HSE06+D3 predicts that trigonal ordered AlSe0.5S0.5 (space group P3m1, #156) (remark: without LO-TO splitting) has an ω_max(Γ) of 486 cm-1.

DFT-PBEsol gives Ba2SrPbPt2O6 (space group Cm) (+1.6% biaxial strain in the (010) plane, other dimensions held) (remark: without LO-TO splitting) an ω_max(Γ) of 597 cm-1.